Simulation summary

formula, symmetry, case, theory, result
SZr, P4/nmm, "Mg replacing Zr (Mg_{Zr}), x_Mg = 12.5%", GFN1-xTB (tight binding), electronic density of states near the Fermi level (within about 0.4 eV) 3.275 states/eV per atom
AuCa2Pd(110) slab, Fm-3m, slab thickness = 7.5 Å, r2SCAN, computed VBM–CBM gap 0.0 eV
Hf2N, P-3m1, -, r2SCAN+SOC, V/N 15 A^3/atom
Ga2Al2N3P, R3m, -, PBEsol, softest optical mode frequency at q = 0 (negative if unstable) 73.30 cm⁻¹